Calculated properties

Ca$_2$Os$_2$SiGeC (Cm, no. 8) | DFT-r2SCAN | Ge–neighbour distance averaged over the 4 closest atoms: 2.545 Å | Si–neighbour distance averaged over the 4 closest atoms: 2.474 Å
SnGe7As8Se8 (P2) | r2SCAN+D3(BJ) | Ge–neighbour distance averaged over the 4 closest atoms: 2.418 Å | Sn–neighbour distance averaged over the 4 closest atoms: 2.570 Å
In$_4$Si$_3$GeO$_{14}$ (P1, no. 1) | DFT-HSE06 | Ge–neighbour distance averaged over the 4 closest atoms: 1.732 Å
PbGe$_3$ (C2/m, no. 12) | DFT-r2SCAN | Ge–neighbour distance averaged over the 4 closest atoms: 2.568 Å
Sn$_4$PbGeSi$_2$ (Cm, no. 8) | DFT-r2SCAN | Ge–neighbour distance averaged over the 4 closest atoms: 2.605 Å | Pb–neighbour distance averaged over the 4 closest atoms: 2.764 Å